{"formula": "Cd₃Te₄Zn", "sg": "P1", "xc": "optB88-vdW", "remark": "doubtful: it includes the strain energy of another functional's geometry", "mixing energy relative to ZnTe and CdTe in the I4/m structure [meV atom⁻¹]": 3.594}
{"formula": "Zn5Cd3Te8", "sg": "P1", "xc": "hybrid DFT (HSE06)", "remark": "doubtful: it includes the strain energy of another functional's geometry", "mixing energy relative to ZnTe and CdTe in the I4/m structure [meV atom⁻¹]": 9.849}